Calculated properties

1. Mg2CdZnO4 (magnesium cadmium zinc oxide) (space group Pm): rSCAN theoretical largest energy gap near the Fermi level 1.620 eV, theoretical energy of the lowest unoccupied state relative to the highest occupied state 1.620 eV
2. PtPdSi (platinum palladium silicide) (space group I-4m2), neutral Si monovacancy, supercell of 24 atoms: r2SCAN N(E) within ~0.4 eV of E_F 0.277 states/eV per atom
3. GaInPAs (space group Cm), neutral As monovacancy (next to 1 Ga and 3 In), 36-atom supercell, referenced to the pure elements: PBE (remark: doubtful) formation enthalpy 2.09 eV
4. ordered GeAs0.5P0.5 (space group Cm), freestanding sheet, thickness of 2 layers: PBE0@PBE (remark: doubtful) valence band maximum below the vacuum level 5.39 eV
5. sillimanite (Al2SiO5), neutral antisite Si on the Al sublattice (6-fold site), 32-atom supercell, referenced to the pure elements: SevenNet-l3i5 (machine-learned potential) formation enthalpy 3.44 eV
6. BaMn2As2 (barium manganese arsenide) (space group I4/mmm), neutral Mn monovacancy, supercell of 25 atoms: PBEsol N(E) within ~0.4 eV of E_F 0.460 states/eV per atom, spin polarisation in the vicinity of the Fermi level 12.57 %, cell spin magnetic moment 3.32 μB, largest single-site spin moment (m_max) 3.002 μB
7. Nb (space group Im-3m): PBEsol longitudinal sound velocity v_l (polycrystalline) 5.068 km s⁻¹, transverse elastic wave velocity in the polycrystal 1.929 km s⁻¹, Debye temperature Θ_D from the average sound velocity 251.2 K [observed: longitudinal speed of sound = 4900 m/s, or 4.9 km/s (bcc), transverse speed of sound = 2.1 km/s (polycrystal, 293 K), Debye temperature = 275 K (bcc, calorimetric, approximate)]
8. MoTiS2Te2 (space group P3m1), neutral antisite Mo on the Te sublattice (next to 3 Mo), 24-atom supercell, referenced to the pure elements: LDA (remark: doubtful: it includes the strain energy of another functional's geometry) formation enthalpy 4.54 eV
9. As2SSe2 (space group Cm), freestanding sheet, 1 monolayer: HSE06@PBE theoretical bandgap energy 1.56 eV [observed: bulk As2SSe2 (amorphous): optical gap = 1.94 eV]
10. (100) Cs3BrI2 surface (space group Cmmm), t_film = 12.6 Å: PBE+D3(BJ) theoretical lowest direct bandgap 3.700 eV
11. GeSiN2O (space group P21): MACE-MPA-0 (machine-learned potential) V/N 13.2 Å3/atom
12. Ga2InN3 (space group P-3m1), neutral F interstitial, 24-atom cell, from the pure elements: PBE+D4 (remark: doubtful: it includes the strain energy of another functional's geometry) formation enthalpy 2.25 eV